Crystal; System; Method; Remark; Stable charge state q at E_F = E_V (4H-SiC) [e]; q at E_F = E_CBM (4H-SiC) [e]
C at the Si site near the interface of nitrided SiO2 over 4H-SiC(11-20); 0.9 Å into the 4H-SiC from interface 1, at a site bonded to 1 C + 2 N + 1 O; HSE; "one site in one model; shallow levels aren't counted"; 1; 0.00